Calculated properties

[DFT-HSE06] monoclinic zirconium(IV) oxide, Al(Zr)-F(O) associate, charge +1, spin 1/2, on the O site with 3 Zr at a mean 2.09 Å, about C1 symmetry, nucleus: Zr with 7 O at 2.03 to 2.32 Å, 2.13 Å from the atom with the most spin (remark: a lower, rearranged state exists; the isotropic part lacks core polarization): Zr-91 spin-dipolar hyperfine constant A_dip (A∥ = A_iso + 2A_dip) = 0.58 MHz